First-principles data

With DFT-PBEsol, we obtain for Fe substituting for V (6-fold site) in V2SbTeS [P21/m] (25% Fe) a DOS within ~0.4 eV of E_F of 0.676 states/eV per atom and a DOS spin polarization near E_F of -2.39 %.
Calculations on the (100) surface of HInO2 [Pmn21] (8.2 Å film) with DFT-PBEsol yield a surface energy σ of 1.3 J m⁻².
With B3LYP, we obtain for monoclinic ordered Sc0.5In0.5N [C2/m, monoclinic] a calculated band gap of 3.0 eV.
With DFT-PBE, we obtain for YScCo4B4 [P4/mmm] a lattice parameter a of 3.513 Å and a lattice parameter c of 8.957 Å.
With DFT (LDA), we obtain for a sheet of CdI2-type MgI2 [P-3m1, trigonal] (N = 2 layers) a cleavage energy E_cl of 0.1 J m⁻².
With DFT-PBE, we obtain for trigonal BaSr2ZrTi2O9 [P-3m1, trigonal] a calculated band gap of 2.2 eV.
Calculations on a sheet of orthorhombic PbSn3O4 [Amm2, orthorhombic] (N = 2 layers) with PBE+D3(BJ) yield a hole effective mass (harmonic mean over directions) of 2.320 m_e.
Calculations on a (001) film of NbC (about 11 Å thick) with rSCAN yield a WF of 3.7 eV.
With DFT-PBEsol, we obtain for a (010)-oriented surface of orthorhombic CaMgF4 [Cmmm, orthorhombic] (thickness t = 10.7 Å) an EA of 2.4 eV.
With PET-MAD-S 1.6 (machine-learned potential), we obtain for orthorhombic NbW3 [Cmmm, orthorhombic] (remark: without LO-TO splitting) a highest-frequency Γ mode without LO–TO splitting of 201 cm-1.
Calculations on monoclinic NbAsBr [Cm, monoclinic] with MACE-MPA-0 (machine-learned potential) (remark: doubtful: it relaxed to a cell whose proportions differ from the given one's by over 8%) yield a cell volume per atom of 24 Å³ per atom.
Measurements on CdSe (wurtzite, P63mc) find an ionisation energy of 6.62 eV ((110) face, photothreshold). With LAK, we obtain for a (110)-oriented surface of zinc blende CdSe [F-43m, cubic] (thickness t = 8.8 Å) an ionization energy of 6.1 eV.
Calculations on a sheet of rhombohedral ordered In0.5Ga0.5Se [R3m, rhombohedral] (N = 4 layers) with r²SCAN+D3(BJ) yield a cleavage energy E_cl of 0.3 J m⁻².
With PBE+D3(BJ), we obtain for a sheet of Sn2GeSi3P6 (remark: doubtful: it includes the strain energy of another functional's geometry) an enthalpy of mixing from the two-dimensional end members GeSiP2 and SnSiP2 of the same structure type of 6.313 meV per atom.
Calculations on a (10-10)-oriented surface of trigonal Pb6S5Se [P-3m1, trigonal] (thickness t = 3.6 Å) with HSE06@PBE yield a calculated E_g (direct) of 1.577 eV.
Calculations on AuAgTe4 [P2/c] with DFT-HSE06 yield a calculated energy separation between the highest filled and lowest empty states of 0.125 eV.